DFT results

| Compound | Case | Theory | Remark | Result |
|---|---|---|---|---|
| adsorbed HCOOH splitting into adsorbed HCO and OH on Ir(111) predosed with 1.9 (EtCp) per nm² | A = 1.61 nm² | optB88-vdW//rev-vdW-DF2 | the same calculation in rev-vdW-DF2 missed its lab check on clean surfaces' barriers | Ea from the adsorbed reactant 0.35 eV; ETS − E(separately adsorbed products) 0.31 eV |
| decomposition of surface-bound HCOOH to surface-bound CHOH and O on Mo(110) with 1.7 coadsorbed C6H6 per nm² | A = 1.75 nm² | rev-vdW-DF2 | this method missed its lab check on clean surfaces' barriers; the barrier may be too high, as the path starts above the reactants' lowest state | Ea from the adsorbed reactant 0.45 eV; ETS − E(separately adsorbed products) 1.51 eV |
| the reaction HCOOH* → COOH* + H* on Ru(0001) precovered with 5.9 O per nm² | 1.02 nm² cell | RPBE//rev-vdW-DF2 | the barrier may be too high, as the path starts above the reactants' lowest state | Ea from the adsorbed reactant 1.15 eV; ETS − E(separately adsorbed products) 0.96 eV; transition-state destabilization relative to the clean surface, both energies referenced to the gas (positive = less stable) 0.53 eV |
| H2O2* → 2 OH* on CO-precovered Rh(111) (9.9 CO/nm²) | A = 1.01 nm² | r2SCAN+rVV10//rev-vdW-DF2 | the same calculation in rev-vdW-DF2 missed its lab check on clean surfaces' barriers; the slab's lower magnetic state isn't used | Ea from the adsorbed reactant 0.12 eV; ETS − E(separately adsorbed products) 2.73 eV |